{"compound": "Ca₃GeSe₄", "space_group": "Pmm2", "method": "r²SCAN", "remark": "signs depend on the cell's orientation", "second-harmonic generation coefficient d31 [pm/V]": -209, "second-harmonic generation coefficient d33 [pm/V]": -59.8, "second-harmonic generation coefficient d32 [pm/V]": -7.54}
{"compound": "Cu₂CdGeTe₃S", "space_group": "Cm", "system": "electrons", "method": "HSE06+SOC", "thermopower at 300 K for a doping level of 1e+18 cm⁻³ [μV/K]": -324, "thermopower at 300 K for a doping level of 1e+19 cm⁻³ [μV/K]": -155, "thermopower at 300 K for a doping level of 1e+20 cm⁻³ [μV/K]": -51}